crystal & method & nearest-neighbor distance from adsorbate Ir to surface Ir [angstrom] & longest Ir-C bond length in the adsorbate [angstrom] & r_max(C–C), adsorbate-internal bonds [angstrom] \\
\hline
Ir adatom bearing a cyclic CH2CHCHCHCHCH ligand on Ir(100) & rev-vdW-DF2 & 2.60 & 2.26 & 1.51 \\